According to r2SCANh, Sr32Ge8N31H [P1] has a volume of 18.2 Å³/atom.